Ba4TiN4 in P-1 by DFT-r2SCAN => volume per atom 21.8 Å³ per atom
CuU8Sb8Te7 in #107 by r²SCAN+rVV10 => volume per atom 28.5 Å³ per atom
ScTe7S16 in R-3m by HSE06+D3 => volume per atom 22.9 Å³ per atom
SnZn7Y16S32 in #215 by r²SCANh => volume per atom 24.0 Å³ per atom
Al15FeSb12As4 in #160 by r²SCAN+rVV10 => volume per atom 27.4 Å³ per atom
Hf5CN3F in #160, nonmagnetic calculation by DFT-r2SCAN => volume per atom 13.8 Å³ per atom
AlNi7S16 in #148 by DFT-r2SCAN => volume per atom 15.5 Å³ per atom
Pd4Te in #43 by DFT-r2SCAN => volume per atom 16.6 Å³ per atom